1. single layer of SnS-type SnS, armchair-direction strain of +2%, laterally clamped, geometry optimization from a polar state: r²SCAN+rVV10 (remark: not checked against measurements) shortest Sn–S bond length for 5-coordinate Sn 2.57 Å, maximum Sn-S distance for Sn with 5 neighbors 3.36 Å